Calculated properties

According to r2SCAN with spin–orbit coupling, BaAu2Se2 (space group I4_1/amd, no. 141) has a undoped Seebeck coefficient (900 K) of -381 μV/K.
According to r2SCAN with spin–orbit coupling, Ag2MgGeSe4 (space group I-4, no. 82) (remark: The undoped crystal's own electrons and holes change the coefficient by 10 μV/K or more up to 10¹⁸ per cm³ at 900 K, and the second set's often at heavier doping and lower temperature too. Those values hang on the gap, and on giving electrons and holes the same relaxation time. r2SCAN usually makes a gap too narrow. HSE06 gives these bands a gap of 1.54 eV) has a undoped Seebeck coefficient (600 K) of -633 μV/K and a undoped Seebeck coefficient (900 K) of -438 μV/K.
At the HSE06 with spin–orbit coupling level, MgHgSe2 (space group Pmn2_1, no. 31) shows a undoped Seebeck coefficient (a, 900 K) of -367 μV/K, a undoped Seebeck coefficient (b, 900 K) of -712 μV/K and a undoped Seebeck coefficient (c, 900 K) of -545 μV/K.
According to r2SCAN with spin–orbit coupling, CaAuScSe3 (space group P2_1/m, no. 11) (remark: The undoped crystal's own electrons and holes change the coefficient by 10 μV/K or more up to 10¹⁹ per cm³ at 300 K, up to 10²⁰ at 600 K and up to 10²⁰ at 900 K, and the second set's often at heavier doping and lower temperature too. Those values hang on the gap, and on giving electrons and holes the same relaxation time. r2SCAN usually makes a gap too narrow. HSE06 gives these bands a gap of 0.18 eV) has a undoped Seebeck coefficient (300 K) of 30 μV/K, a undoped Seebeck coefficient (600 K) of 16 μV/K and a undoped Seebeck coefficient (900 K) of 4 μV/K.
At the r2SCAN with spin–orbit coupling level, Pt2SeS3 (space group C2/m, no. 12) (remark: The undoped crystal's own electrons and holes change the coefficient by 10 μV/K or more up to 10¹⁹ per cm³ at 900 K, and the second set's often at heavier doping and lower temperature too. Those values, of which some even have their sign reversed, hang on the gap, and on giving electrons and holes the same relaxation time. r2SCAN usually makes a gap too narrow. HSE06 gives these bands a gap of 1.45 eV) shows a undoped Seebeck coefficient (600 K) of -430 μV/K and a undoped Seebeck coefficient (900 K) of -314 μV/K.
At the r2SCAN with spin–orbit coupling level, Ba2AlTe4 (space group P2_1/m, no. 11) (remark: The undoped crystal's own electrons and holes change the coefficient by 10 μV/K or more up to 10²⁰ per cm³ at 300 K, up to 10²¹ at 600 K and up to 10²¹ at 900 K, and the second set's often at heavier doping and lower temperature too. Those values, of which some even have their sign reversed, hang on the overlap, and on giving electrons and holes the same relaxation time. r2SCAN can close a real gap. HSE06 gives these bands no gap) shows a undoped Seebeck coefficient (best conducting, 300 K) of -12 μV/K, a undoped Seebeck coefficient (best conducting, 600 K) of 0 μV/K, a undoped Seebeck coefficient (best conducting, 900 K) of 0 μV/K, a undoped Seebeck coefficient (second, 300 K) of -14 μV/K, a undoped Seebeck coefficient (second, 600 K) of 6 μV/K and a undoped Seebeck coefficient (second, 900 K) of 15 μV/K.
At the HSE06 with spin–orbit coupling level, RhAsS (space group Pca2_1, no. 29) shows a undoped Seebeck coefficient (a, 900 K) of 343 μV/K, a undoped Seebeck coefficient (b, 900 K) of 436 μV/K and a undoped Seebeck coefficient (c, 900 K) of 186 μV/K.
At the r2SCAN with spin–orbit coupling level, Sr5CaTe6 (space group C2/m, no. 12) shows a undoped Seebeck coefficient (best conducting, 900 K) of -304 μV/K, a undoped Seebeck coefficient (second, 900 K) of -297 μV/K and a undoped Seebeck coefficient (third, 900 K) of -283 μV/K.
According to r2SCAN with spin–orbit coupling, Mo3Se4S2 (space group P3m1, no. 156) (remark: The undoped crystal's own electrons and holes change the coefficient by 10 μV/K or more up to 10¹⁸ per cm³ at 600 K and up to 10¹⁹ at 900 K, and the second set's often at heavier doping and lower temperature too. Those values, of which some even have their sign reversed, hang on the gap, and on giving electrons and holes the same relaxation time. r2SCAN usually makes a gap too narrow. HSE06 gives these bands a gap of 0.83 eV) has a undoped Seebeck coefficient (300 K) of -338 μV/K, a undoped Seebeck coefficient (600 K) of -172 μV/K and a undoped Seebeck coefficient (900 K) of -100 μV/K.
At the r2SCAN with spin–orbit coupling level, La3CuSiSe7 (space group P6_3, no. 173) shows a undoped Seebeck coefficient (a, 900 K) of -255 μV/K and a undoped Seebeck coefficient (c, 900 K) of -799 μV/K.
At the HSE06 with spin–orbit coupling level, lead(IV) sulfide (PbS2) (space group I4/mcm, no. 140) shows a undoped Seebeck coefficient (300 K) of -30 μV/K, a undoped Seebeck coefficient (600 K) of -36 μV/K and a undoped Seebeck coefficient (900 K) of -36 μV/K.
According to HSE06 with spin–orbit coupling, Nb2Se9 (space group P-1, no. 2) has a undoped Seebeck coefficient (900 K) of -550 μV/K.